InAuRb2Br6 in Fm-3m was studied in PET-OMAD-S (machine-learned potential), where its lowest optical phonon at the zone centre (negative if imaginary) equals -25.11 cm⁻¹.
ordered Ge0.5Si0.5O2 in Cmmm (+3% shear strain between [001] and [010]) was studied in DFT-r2SCAN, where its lowest optical phonon at the zone centre (negative if imaginary) equals 194.3 cm⁻¹, its mean electronic relative permittivity equals 3.611 and its long-wavelength refractive index (mean over directions) equals 1.900.
TiAl in P-6m2 was studied in DFT-PBE, where its lowest optical phonon at the zone centre (negative if imaginary) equals 179.8 cm⁻¹.
Within GFN1-xTB (tight binding), ordered Si0.125Ge0.875 in P-43m is found to have a lowest optical phonon at the zone centre (negative if imaginary) of 60.91 cm⁻¹.
Within DFT-PBE, InCr3N4 in Pm-3m (remark: not the ground state) is found to have a lowest optical phonon at the zone centre (negative if imaginary) of -206.9 cm⁻¹.
Ga2SeS in P-3m1 was studied in DFT (LDA), where its lowest optical phonon at the zone centre (negative if imaginary) equals 16.61 cm⁻¹.
Within DFT-PBEsol, WTiC2 in P-6m2 is found to have a lowest optical phonon at the zone centre (negative if imaginary) of 257.6 cm⁻¹.
Within DFT-PBEsol, CdZnSe2 in R3m (+3% biaxial strain in the (0001) plane) is found to have a lowest optical phonon at the zone centre (negative if imaginary) of 42.27 cm⁻¹.
SnZnCr4C2 in P-6m2 was studied in SevenNet-l3i5 (machine-learned potential), where its lowest optical phonon at the zone centre (negative if imaginary) equals 50.96 cm⁻¹.
ordered LiIn0.5Ga0.5O2 in P-6m2 was studied in MACE-MPA-0 (machine-learned potential), where its lowest optical phonon at the zone centre (negative if imaginary) equals -164.1 cm⁻¹.
Within PBE+D3(BJ), HgCd2S2Se in P3m1 (+1.6% biaxial strain in the (0001) plane) is found to have a lowest optical phonon at the zone centre (negative if imaginary) of 19.60 cm⁻¹.
Within GFN1-xTB (tight binding), GeSi5 in I-4m2 is found to have a lowest optical phonon at the zone centre (negative if imaginary) of 96.33 cm⁻¹.
Within DFT-PBEsol, WO3 in P4/nmm (+1.5% biaxial strain in the (001) plane) is found to have a lowest optical phonon at the zone centre (negative if imaginary) of -242.9 cm⁻¹.
ordered Cd0.5Zn0.5O in R3m (+1.5% biaxial strain in the (10-10) plane) was studied in DFT-PBE, where its lowest optical phonon at the zone centre (negative if imaginary) equals 62.91 cm⁻¹.
ordered AlP0.5As0.5 in P3m1 (on the lattice of Ga2PAs) was studied in DFT-PBE, where its lowest optical phonon at the zone centre (negative if imaginary) equals 88.30 cm⁻¹, its mean electronic relative permittivity equals 8.826 and its long-wavelength refractive index (mean over directions) equals 2.971.
Cu3Au-type Ir3Pa was studied in PET-MAD-S 1.6 (machine-learned potential), where its lowest optical phonon at the zone centre (negative if imaginary) equals 112.2 cm⁻¹.
Al2InGaO6 in P-3m1 was studied in SevenNet-l3i5 (machine-learned potential), where its lowest optical phonon at the zone centre (negative if imaginary) equals 94.90 cm⁻¹.
Ni5Co4Pd in P4/m was studied in MACE-MPA-0 (machine-learned potential), where its lowest optical phonon at the zone centre (negative if imaginary) equals 34.91 cm⁻¹.
AlCu in P-6m2 was studied in DFT-PBEsol, where its lowest optical phonon at the zone centre (negative if imaginary) equals 182.8 cm⁻¹.
PbKAs in P4_2/mmc was studied in SevenNet-0 (machine-learned potential), where its lowest optical phonon at the zone centre (negative if imaginary) equals -109.2 cm⁻¹.
S in P3_121 (+0.8% biaxial strain in the (11-20) plane) was studied in PBE+D3(BJ), where its lowest optical phonon at the zone centre (negative if imaginary) equals 124.7 cm⁻¹.
Within PBE+D3(BJ), ZrCl4 in P2/c (-3% uniaxial strain along [010]) is found to have a lowest optical phonon at the zone centre (negative if imaginary) of 41.60 cm⁻¹, a mean electronic relative permittivity of 3.432 and a long-wavelength refractive index (mean over directions) of 1.853.
Within DFT-PBE, GeHfO4 in Cmmm is found to have a lowest optical phonon at the zone centre (negative if imaginary) of 138.1 cm⁻¹, a mean electronic relative permittivity of 4.709 and a long-wavelength refractive index (mean over directions) of 2.170.
ordered Hg0.5Zn0.5Se0.5Te0.5 in R3m (-1.2% biaxial strain in the (0001) plane) was studied in PET-OMAD-S+D3(BJ) (machine-learned potential), where its lowest optical phonon at the zone centre (negative if imaginary) equals 23.68 cm⁻¹.
Within GFN1-xTB (tight binding), zinc-blende InP in F-43m (+3% biaxial strain in the (001) plane) is found to have a lowest optical phonon at the zone centre (negative if imaginary) of 316.5 cm⁻¹.
Sn3C2Ge in P3m1 was studied in MACE-MPA-0 (machine-learned potential), where its lowest optical phonon at the zone centre (negative if imaginary) equals 45.69 cm⁻¹.
Within DFT-PBEsol, CsCl-type CsBr (+1.2% biaxial strain in the (110) plane) is found to have a lowest optical phonon at the zone centre (negative if imaginary) of 61.63 cm⁻¹ and a mean electronic relative permittivity of 3.149. Experimentally, unstrained CsBr (Pm-3m) has an electronic permittivity of 2.78 (square of refractive index).
cubic perovskite SrNbO3 in Pm-3m (-1% uniaxial strain along [110]) was studied in DFT-PBE, where its lowest optical phonon at the zone centre (negative if imaginary) equals 80.31 cm⁻¹.
Within PBEsol+D3, KNO2 in Imm2 is found to have a lowest optical phonon at the zone centre (negative if imaginary) of 99.46 cm⁻¹.
Within DFT-PBE, In5BN6 in Pmm2 is found to have a lowest optical phonon at the zone centre (negative if imaginary) of -506.7 cm⁻¹.
NaSbTe2 in R-3m (+3.6% uniaxial strain along [0001], other dimensions held) was studied in CHGNet 0.3.0 (machine-learned potential), where its lowest optical phonon at the zone centre (negative if imaginary) equals 37.66 cm⁻¹.
Within MACE-MPA-0 (machine-learned potential), Cd2CuMn in P4/mmm is found to have a lowest optical phonon at the zone centre (negative if imaginary) of 84.26 cm⁻¹.